Simulation summary

Formula  Space group  System  Theory  Remark  Work function φ [eV]
tantalum chromium aluminum carbide TaCrAlC  -  thin (10-10)-oriented layer, about 8 Å thick (on the ordered crystal's own axes), with Ti for the outermost Al  HISS  doubtful  4.00
Sc4ZrAg5 intermetallic  No. 123  (110)-oriented surface, 7.1 Å film  r2SCAN meta-GGA  -  3.61
Pt4Cu3Al3 intermetallic  No. 156  (11-20)-oriented surface, 8.3 Å film  r2SCAN meta-GGA  -  4.66
titanium gold gallium carbide Ti4AuGaC2  No. 187  (11-20)-oriented surface, 7.6 Å film  HSE06 hybrid DFT  -  3.40